non-crystalline In–Ga–Zn oxide with [In]:[Ga]:[Zn] = 4:1:1, In atom (bonded to 5 O; to 6 O without the defect; 2.57 Å from the defect) at an O vacancy holding two H (charge +2; as one H on metal and a hydroxyl; the missing O was bonded to 4 In; nearest metals In at 2.1 Å, In at 2.3 Å, In at 2.5 Å, In at 2.6 Å and Ga at 3.3 Å)
functional: LAK on r2SCAN geometries
remark: such values missed their lab check, which had only other elements; a learned potential made the glass
¹¹⁵In NQCC (C_Q): -285 MHz

amorphous In-Ga-Zn oxide (In:Ga:Zn = 1:3:2), In atom (bonded to 5 O and 1 H; to 6 O without the defect; 2.03 Å from the defect) at an O vacancy holding one H (charge +1; as H on metal; the missing O was bonded to 2 In, 1 Ga and 1 Zn; nearest metals In at 2.0 Å, Zn at 2.1 Å, In at 2.4 Å, Ga at 3.0 Å and Ga at 3.3 Å)
functional: HSE06 on r2SCAN geometries
remark: such values missed their lab check, which had only other elements; a learned potential made the glass
¹¹⁵In NQCC (C_Q): 158 MHz

amorphous In-Zn oxide (In:Zn = 1:2), In atom (bonded to 5 O; to 4 O without the defect; 3.46 Å from the defect) at interstitial H (charge +1; as a hydroxyl; nearest metals Zn at 2.3 Å, Zn at 2.4 Å, Zn at 2.5 Å, In at 2.6 Å and Zn at 2.7 Å)
functional: LAK on r2SCAN geometries
remark: such values missed their lab check, which had only other elements; a learned potential made the glass; includes a lasting rearrangement of the glass
¹¹⁵In NQCC (C_Q): -298 MHz

amorphous oxide of In and Ga in the atomic ratio 2:1, In atom (neighbours O at 2.11, 2.12, 2.17, 2.19, 2.21 and 2.25 Å; nearest metal In at 3.05 Å; 3.69 Å from the defect) at an O vacancy (charge +2; the missing O was bonded to 2 In and 2 Ga; nearest metals In at 1.8 Å, Ga at 2.1 Å, In at 2.2 Å, Ga at 2.6 Å and Ga at 3.4 Å)
functional: HSE06 on r2SCAN geometries
remark: such values missed their lab check, which had only other elements; a learned potential made the glass; includes a lasting rearrangement of the glass
¹¹⁵In NQCC (C_Q): 77 MHz
asymmetry parameter η of the electric field gradient tensor: 0.86

amorphous oxide of In and Zn in the atomic ratio 2:1, In atom (bonded to 6 O at 2.09 to 2.40 Å), defect-free, quenched sample 5
functional: r2SCAN with semicore states
remark: such values missed their lab check, which had only other elements; a learned potential made the glass
¹¹⁵In NQCC (C_Q): 190 MHz

non-crystalline In–Ga–Zn oxide with [In]:[Ga]:[Zn] = 3:1:1, In atom (bonded to 6 O; 3.95 Å from the defect) at an O vacancy (charge 0; the missing O was bonded to 2 In and 1 Ga; nearest metals In at 1.4 Å, Ga at 1.8 Å, In at 2.9 Å, In at 3.3 Å and Zn at 3.5 Å)
functional: r²SCAN
remark: such values missed their lab check, which had only other elements; a learned potential made the glass; includes a lasting rearrangement of the glass
¹¹⁵In NQCC (C_Q): 138 MHz
asymmetry parameter η of the electric field gradient tensor: 0.20

amorphous oxide of In and Zn in the atomic ratio 5:1, In atom (bonded to 6 O at 2.13 to 2.29 Å), defect-free, quenched sample 5
functional: r2SCAN with semicore states
remark: such values missed their lab check, which had only other elements; a learned potential made the glass
¹¹⁵In NQCC (C_Q): 133 MHz

amorphous oxide of In and Ga in the atomic ratio 1:2, In atom (bonded to 5 O; to 6 O without the defect; 2.72 Å from the defect) at an O vacancy holding one H (charge +1; as H on metal; the missing O was bonded to 1 In and 3 Ga; nearest metals Ga at 1.9 Å, Ga at 1.9 Å, Ga at 2.4 Å, In at 2.7 Å and Ga at 3.2 Å)
functional: LAK on r2SCAN geometries
remark: such values missed their lab check, which had only other elements; a learned potential made the glass
¹¹⁵In NQCC (C_Q): 226 MHz